Simulation summary

Task: estimate the r2SCAN+rVV10 result for C₁₂H₉Cl₂N₃O₄ (#2).
Answer: valence-band separation E_v1 − E_v2 0.00 eV